Calculated properties

Within r2SCAN on HSE06 geometries, S on C's site next to a vacancy of Si in 4H-SiC (space group P63mc) (4H polytype, charge -1, spin 1/2, on the hexagonal site of C and the quasi-cubic site of Si, about C1 symmetry) is found to have a total spin-up minus spin-down population of the C atoms of 0.93 electrons, a total spin-up minus spin-down population of the S atoms of 0.02 electrons and a total spin-up minus spin-down population of the Si atoms of 0.05 electrons. In on Sn's site next to N on O's site in rutile SnO2 (space group P42/mnm) (charge +3, spin 1/2, about C1 symmetry, nucleus: Sn with 6 O at 2.02 to 2.35 Å, 3.38 Å from the atom with the most spin) was studied in DD-PBE0 on HSE06 geometries, where its spin density integrated over the atom's Voronoi cell equals 0.002 electrons. The K_B defect in cubic boron arsenide (space group F-43m) was studied in r2SCAN with HSE06 band edges (remark: not converged with the cell's size), where its ZPL for capture of a valence-band hole (initial charge state -1) equals 0.97 eV. Within HSE06 on r2SCAN+rVV10 geometries, a bilayer of H-MoSeTe (Se-Mo-Te from the bottom) on H-MoSeTe (Te-Mo-Se from the bottom) in AbA BaB stacking (sites labeled bottom to top, uppercase for anions and lowercase for cations) (remark: not checked against measurements) is found to have a valence band maximum at the Γ point with respect to the top-surface vacuum level of -4.555 eV, a layer-projected weight of the valence band maximum (VBM) on layer 1 from the bottom of 50 %, a layer-projected weight of the valence band maximum (VBM) on layer 2 from the bottom of 50 %, a conduction band minimum at K relative to the top vacuum level of -3.366 eV, a proportion of the conduction-band-edge state localised in layer 1 from the bottom of 50 % and a proportion of the conduction-band-edge state localised in layer 2 from the bottom of 50 %. Within r2SCAN, Cd migration by the vacancy mechanism in ScAl (space group Pm-3m) (on Al's site, paired with a vacancy of Al, rich limits set by the pure elements or spontaneous vacancies, ignoring other compounds) (remark: this method missed its lab check; the whole cell distorts, so it may depend on the cell's size; an upper bound; diffusion in real samples may be far faster) is found to have an activation energy for diffusion including vacancy formation in the scandium-rich limit of 3.23 eV and an activation energy for diffusion including vacancy formation in the aluminum-rich limit of 4.21 eV. Within r2SCAN molecular dynamics, the recoil ejection of Mg from the surface of hydroxylated MgO(111), with 13.1 bridging OH per nm² (single trajectory, Mg bonded to 6 O atoms of the slab and 2.02 Å lower than the highest atom, given 22.13 eV of kinetic energy along the outward normal, 0.91 nm² supercell, T = 0 K) is found to have a vertical rise Δz of Mg at 4.12 fs of 0.54 Å, a vertical rise Δz of Mg at 8.49 fs of 1.08 Å, a vertical rise Δz of Mg at 12.36 fs of 1.52 Å, a vertical rise Δz of Mg at 17.23 fs of 2.06 Å, a vertical rise Δz of Mg at 21.49 fs of 2.50 Å and a vertical rise Δz of Mg at 27.23 fs of 3.03 Å. the reaction Ir(CH2CHCH2)(CO)3* → Ir(CH2CHCH)(CO)3* + H* on Ir(211) precovered with 2.2 CH2CHCH2 per nm² (1.82 nm² cell) was studied in rev-vdW-DF2 (remark: this method missed its lab check on clean surfaces' barriers), where its E_TS relative to the gas-phase reactant equals -2.84 eV. In interstitial in a-Zr2Al2O7 (charge state +2, averaged over the lowest-energy site in each cell) was studied in r2SCAN (remark: a learned potential made the glass), where its In Bader charge equals 1.47 e and its total magnetic moment equals 1 μB.